* tetragonal lead titanium oxide (space group P4mm, tetragonal), substitutional vanadium impurity at the Ti site: HSE06 hybrid DFT closest vanadium–oxygen distance, charge state +1 1.61 Å, magnitude of the V displacement from its lattice site for defect charge +1 0.04 Å, closest vanadium–oxygen distance, charge state 0 1.64 Å, magnitude of the V displacement from its lattice site for defect charge 0 0.02 Å, closest vanadium–oxygen distance, charge state -1 1.82 Å, magnitude of the V displacement from its lattice site for defect charge -1 0.00 Å